DFT results

Calculations on Cs3(SeO4)F [I4/mcm] with r2SCAN shifted to the HSE06 gap yield an optical absorption edge at 1 μm⁻¹ (direct transitions only) of 7.05 eV, a calculated energy difference ΔE (absorption onset minus band gap) of 0.83 eV, an optical absorption edge at 10 μm⁻¹ (direct transitions only) of 7.55 eV, an optical absorption coefficient for vertical transitions at a wavelength of 589 nm of 0.00 per μm and an ideal solar conversion efficiency of a 0.5 micron thick PV cell without phonon-assisted absorption of 0.0 %. With r2SCAN+rVV10, we obtain for LiYUSe4 [Imma] an unsigned on-site spin magnetic moment (U, w/ SOC) of 1.88 Bohr magnetons.